At the DFT (PBE) level, WTeMoO₉ [Amm2, #38] shows a mean nearest-neighbour (NN) distance of tellurium for a coordination number of 6 of 1.912 angstrom.
According to DFT (PBEsol), Sn₂Ge₃Se₂TeS₂ [Cm, #8] has a mean nearest-neighbour (NN) distance of tellurium for a coordination number of 6 of 2.989 angstrom and a mean nearest-neighbour (NN) distance of sulfur for a coordination number of 6 of 2.904 angstrom.
According to DFT (PBE), InGaTe₂ [P2/m, #10] has a mean nearest-neighbour (NN) distance of tellurium for a coordination number of 6 of 3.059 angstrom.
At the DFT (PBEsol) level, Pb₄SnTe₄S [C2/m, #12] shows a mean nearest-neighbour (NN) distance of tellurium for a coordination number of 6 of 3.193 angstrom and a mean nearest-neighbour (NN) distance of sulfur for a coordination number of 6 of 3.002 angstrom.